Calculated properties

compound, space group, system, theory, remark, result
zinc-blende GaAs, F-43m, "Si on As's site next to a vacancy of Ga, charge -1, spin 1/2, about Cs symmetry, nucleus: As with 4 Ga at 2.45 to 2.47 Å, 3.99 Å from the atom with the most spin, mean of 2 alike", HSE06, this charge is never the stable one, arsenic-75 quadrupolar coupling constant C_Q 16.1 MHz; quadrupolar asymmetry parameter η_Q 0.20; net spin within the atom's Voronoi cell 0.043 electrons; s-orbital spin population in the atom's PAW sphere 0.002 electrons; p-orbital spin population in the atom's PAW sphere 0.024 electrons
wurtzite GaN, -, "As–Fe complex (As_N–Fe_Ga), charge 0, spin 5/2, about C3v symmetry, nucleus: As with 3 Ga at 2.27 Å and 1 Fe at 2.30 Å, part of the defect, 2.3 Å from the atom with the most spin", HSE06, -, arsenic-75 quadrupolar coupling constant C_Q 15.5 MHz; quadrupolar asymmetry parameter η_Q 0.00; net spin within the atom's Voronoi cell 0.180 electrons; s-orbital spin population in the atom's PAW sphere 0.017 electrons; p-orbital spin population in the atom's PAW sphere 0.090 electrons; d-orbital spin population in the atom's PAW sphere 0.004 electrons